Calculated properties

At the HSE level, the (11-20) surface of PdNiF2 (R-3m) (8.6 Å film) shows a net magnetic moment of 0.50 μB per atom. According to DFT-LDA, Rb2OsCl4Br2 (I4/mmm) has a net magnetic moment of 0.23 μB per atom. According to r²SCAN, MnCoGe(10-10) surface (P63/mmc) (13.9-Å-thick slab) has a net magnetic moment of 1.49 μB per atom. According to PBEsol+SOC, CrRh4 (I4/m) has a net magnetic moment of 0.26 μB per atom. According to r²SCAN, OsAlO4 (P21/c) has a net magnetic moment of 0.17 μB per atom. At the HSE level, a thin (110)-oriented layer of Mn2Fe3Co2 (film thickness ~11 Å, plane indexed on the ordered lattice, Pt replacing the outermost Co atoms) shows a net magnetic moment of 2.67 μB per atom. According to GGA-PBEsol, CrMnFeNi5 (Immm) (remark: doubtful) has a net magnetic moment of 0.70 μB per atom. At the GAM level, Mn3Au4(1 1 0) surface (I4/mmm) (4.7-Å-thick slab) (remark: not the ground state) shows a net magnetic moment of 1.92 μB per atom. According to r2SCAN+SOC, Ru2RhCoAl4(11-20) surface (R3m) (4.2-Å-thick slab) has a net magnetic moment of 0.31 μB per atom. According to SOGGA, HfCrAuSi2 (I-4m2) has a net magnetic moment of 0.44 μB per atom. At the MVS level, HoVO4 (holmium orthovanadate) (I41/a) shows a net magnetic moment of 0.67 μB per atom. According to HISS, Zr6FeCo5(0 1 0) surface (Cmmm) (13.3-Å-thick slab) has a net magnetic moment of 0.37 μB per atom. According to r²SCAN, MnNi5(10-10) surface (P-62m) (3.7-Å-thick slab) has a net magnetic moment of 1.32 μB per atom. According to BEEF-vdW, Fe3Co2(0 0 1) surface (I4/mmm) (21.1-Å-thick slab) has a net magnetic moment of 2.32 μB per atom. At the r2SCAN+rVV10 level, Sc3Co2Pd(1 1 0) surface (P4/mmm) (6.7-Å-thick slab) shows a net magnetic moment of 0.14 μB per atom. At the HSE level, a (001) film of Fe2Pd6Ag (about 8 Å thick (on the ordered crystal's own axes)) shows a net magnetic moment of 0.98 μB per atom. At the HSE12s level, Fe4CoGa(1 1 0) surface (P4/mmm) (8.1-Å-thick slab) (remark: doubtful: the cells may be in different spin or electronic states, so their differences needn't come from the stated change) shows a net magnetic moment of 2.36 μB per atom. According to DFT-LDA, Y2FeAl4Ga2 (I4/mmm) has a net magnetic moment of 0.08 μB per atom. At the r²SCAN level, Fe5Co3Pd2 (P4/mmm) shows a net magnetic moment of 2.16 μB per atom. At the DFT-LDA level, Ca4MnCoTa2O12 (P-1) shows a net magnetic moment of 0.31 μB per atom. According to HISS, Fe4ZnGa(1 1 0) surface (C2/m) (7.0-Å-thick slab) has a net magnetic moment of 1.88 μB per atom. At the HSE level, Sr3CaFePtO8 (Amm2) shows a net magnetic moment of 0.29 μB per atom. According to mTASK, MnS2O6F2 (manganese(II) fluorosulfate) (P-3) has a net magnetic moment of 0.45 μB per atom. At the optPBE-vdW level, Gd2CuO4 (I4/mmm) shows a net magnetic moment of 2.00 μB per atom. According to HISS, the (110) surface of SrLaCoH6 (F-43m) (5.1 Å film) has a net magnetic moment of 0.22 μB per atom. At the r²SCAN level, a thin (001)-oriented layer of NiAu2 (≈13-Å-thick layer) shows a net magnetic moment of 0.21 μB per atom. At the GGA-PBEsol level, the (100) surface of Mn2Fe3 (C2/m) (17.2 Å film) shows a net magnetic moment of 1.79 μB per atom. At the HSE level, MnFe4PtNi2(0 1 0) surface (Cm) (6.8-Å-thick slab) shows a net magnetic moment of 2.30 μB per atom. According to vdW-DF-cx, MnCuGa(10-10) surface (P-62m) (20.1-Å-thick slab) has a net magnetic moment of 1.12 μB per atom. At the LDA+U level, Ca2VO4 (Pbam) shows a net magnetic moment of 0.14 μB per atom. According to HSE, the (001) surface of V2TaNbO8 (Immm) (10.0 Å film) has a net magnetic moment of 0.33 μB per atom. According to optPBE-vdW, CoNi2Zn(1 1 0) surface (P4/mmm) (3.6-Å-thick slab) has a net magnetic moment of 0.65 μB per atom.